First-principles data

Task: estimate the linear response in r²SCAN result for tetragonal Cu₄Ge in I4/m.
Answer: λ 0.29